Calculated properties

[MACE-MPA-0 (machine-learned potential)] ordered Mg1.5Zn0.5SnO4 (No. 6): formation energy = -2.2 eV/atom
[PET-MAD-S 1.6+D3(BJ) (machine-learned potential)] ordered Hf0.5Zr0.5Se1.5S0.5, two-dimensional (2D) nanosheet: formation energy = -1.6 eV/atom
[rev-vdW-DF2] PbPTe3 (R-3): formation energy = -0.1 eV/atom
[DFT-PBEsol] HfWO4 (No. 47): formation energy = -2.6 eV/atom
[PBEsol+D3(BJ)] ordered Sn0.5GeSi3.5C (No. 8) (remark: doubtful: it includes the strain energy of another functional's geometry): formation energy = 0.3 eV/atom
[DFT-PBE] V3TiO8 (No. 10): formation energy = -2.5 eV/atom
[PET-OMAD-S (machine-learned potential)] Bi2Sb4TeSe8, two-dimensional (2D) nanosheet: formation energy = -0.2 eV/atom
[r2SCAN+D3(BJ)] PtTiSe2Te2 (No. 8): formation energy = -0.7 eV/atom